r2SCAN+rVV10 predicts that Hf0.5Zr0.5O2 (Pca2₁) doped with Sn at 6.25% of the cation sublattice ((001) thin film under +2% epitaxial strain, equal biaxial, one Hf15Zr15Sn2O64 SQS supercell, single-domain, Cartesian 1 along the longest lattice vector of the polar cell, 3 along +P with fluorite as the zero of polarization) (remark: not checked against measurements) has a stiffness coefficient C44 of 86 GPa, a stiffness coefficient C55 of 64 GPa and a stiffness coefficient C66 of 103 GPa.